DFT results

Calculations on KLiPdAs$_2$ (Cmcm) with r2SCAN+rVV10 yield a lowest zone-center optical phonon frequency of 62 cm-1 and a highest zone-centre phonon wavenumber with the longitudinal-optical (LO) correction of 317 cm-1.
With r2SCAN+rVV10, we obtain for ordered Sr$_{0.5}$Ca$_{0.5}$I$_{0.5}$Br$_{1.5}$ (P2$_1$) a lowest zone-center optical phonon frequency of 43 cm-1, a highest zone-centre phonon wavenumber with the longitudinal-optical (LO) correction of 218 cm-1 and a mean polar phonon frequency of 102 cm-1.
With r2SCAN+rVV10, we obtain for HgAl$_2$S$_4$ (I$\bar{4}$) a lowest zone-center optical phonon frequency of 64 cm-1 and a highest zone-centre phonon wavenumber with the longitudinal-optical (LO) correction of 497 cm-1.
Calculations on BiSbSe$_2$S (Pnma) with r2SCAN+rVV10 yield a lowest zone-center optical phonon frequency of 16 cm-1, a highest zone-centre phonon wavenumber with the longitudinal-optical (LO) correction of 323 cm-1 and a mean polar phonon frequency of 62 cm-1.
Calculations on Sn$_2$SeI$_2$ (R$\bar{3}$m) with r2SCAN+rVV10 yield a lowest zone-center optical phonon frequency of 40 cm-1, a highest zone-centre phonon wavenumber with the longitudinal-optical (LO) correction of 158 cm-1 and a mean polar phonon frequency of 40 cm-1.
Calculations on Na$_2$BiCuCl$_6$ (R3) with r2SCAN+rVV10 yield a lowest zone-center optical phonon frequency of 56 cm-1 and a highest zone-centre phonon wavenumber with the longitudinal-optical (LO) correction of 281 cm-1.
With r2SCAN+rVV10, we obtain for baddeleyite TiO$_2$ a lowest zone-center optical phonon frequency of 132 cm-1 and a highest zone-centre phonon wavenumber with the longitudinal-optical (LO) correction of 859 cm-1.
Calculations on ordered Ge$_{0.5}$Si$_{0.5}$AsSe (Pnna) with r2SCAN+rVV10 yield a lowest zone-center optical phonon frequency of 25 cm-1 and a highest zone-centre phonon wavenumber with the longitudinal-optical (LO) correction of 458 cm-1.
With r2SCAN+rVV10, we obtain for MgIn2SnAs4 (I-42m) a lowest zone-center optical phonon frequency of 58 cm-1 and a highest zone-centre phonon wavenumber with the longitudinal-optical (LO) correction of 304 cm-1.
Calculations on ZnIr$_2$S$_4$ (Fd$\bar{3}$m) with r2SCAN+rVV10 yield a lowest zone-center optical phonon frequency of 110 cm-1 and a highest vibrational frequency of 410 cm-1.
Calculations on RbGeBr$_3$ (R3m) with r2SCAN+rVV10 yield a lowest zone-center optical phonon frequency of 26 cm-1, a highest zone-centre phonon wavenumber with the longitudinal-optical (LO) correction of 208 cm-1 and a mean polar phonon frequency of 41 cm-1.
Calculations on ordered SrHf$_{0.5}$Zr$_{0.5}$O$_3$ (P2$_1$/c) with r²SCAN yield a lowest zone-center optical phonon frequency of 93 cm-1, a highest zone-centre phonon wavenumber with the longitudinal-optical (LO) correction of 801 cm-1 and a mean polar phonon frequency of 164 cm-1.
Calculations on V$_2$Te$_4$O$_{13}$ (P2$_1$/c) with r2SCAN+D4 yield a lowest zone-center optical phonon frequency of 25 cm-1, a highest zone-centre phonon wavenumber with the longitudinal-optical (LO) correction of 980 cm-1 and a smallest principal static dielectric constant of 18.15.
With r2SCAN+rVV10, we obtain for LaPS$_4$ (I4$_1$/acd) a lowest zone-center optical phonon frequency of 47 cm-1, a highest zone-centre phonon wavenumber with the longitudinal-optical (LO) correction of 589 cm-1, a frequency of the softest polar mode of 100 cm-1 and a birefringence Δn at zero frequency of 0.26.
Calculations on Li$_6$TeO$_6$ (R$\bar{3}$) with r2SCAN+rVV10 yield a lowest zone-center optical phonon frequency of 149 cm-1 and a highest zone-centre phonon wavenumber with the longitudinal-optical (LO) correction of 773 cm-1.
Calculations on RbBr3 (P2/m) with r2SCAN+rVV10 yield a lowest zone-center optical phonon frequency of -61 cm-1 and a highest zone-centre phonon wavenumber with the longitudinal-optical (LO) correction of 212 cm-1.
With r2SCAN+rVV10, we obtain for RbB2F7 (P1) a lowest zone-center optical phonon frequency of 37 cm-1 and a highest zone-centre phonon wavenumber with the longitudinal-optical (LO) correction of 1333 cm-1.
With r2SCAN+rVV10, we obtain for LiScTe2 (P3m1) a lowest zone-center optical phonon frequency of 81 cm-1 and a highest zone-centre phonon wavenumber with the longitudinal-optical (LO) correction of 391 cm-1.
With r2SCAN+rVV10, we obtain for PbUO$_4$ (R$\bar{3}$m) a lowest zone-center optical phonon frequency of 72 cm-1 and a highest zone-centre phonon wavenumber with the longitudinal-optical (LO) correction of 697 cm-1.
With r2SCAN+rVV10, we obtain for BaPtS$_2$ (P4/mbm) a lowest zone-center optical phonon frequency of 52 cm-1 and a highest zone-centre phonon wavenumber with the longitudinal-optical (LO) correction of 349 cm-1.
With r2SCAN+rVV10, we obtain for Rb$_2$Zn$_2$TeS$_4$ (C2/m) a lowest zone-center optical phonon frequency of 56 cm-1 and a highest zone-centre phonon wavenumber with the longitudinal-optical (LO) correction of 325 cm-1.
With r2SCAN+rVV10, we obtain for scheelite LiYF$_4$ a lowest zone-center optical phonon frequency of 139 cm-1 and a highest zone-centre phonon wavenumber with the longitudinal-optical (LO) correction of 599 cm-1.
With r2SCAN+rVV10, we obtain for KLi6I7 (Cmc21) a lowest zone-center optical phonon frequency of 17 cm-1 and a highest zone-centre phonon wavenumber with the longitudinal-optical (LO) correction of 338 cm-1.
With r2SCAN+rVV10, we obtain for RbPb$_2$IO$_6$ (R3) a lowest zone-center optical phonon frequency of 58 cm-1, a highest zone-centre phonon wavenumber with the longitudinal-optical (LO) correction of 690 cm-1 and a mean polar phonon frequency of 79 cm-1.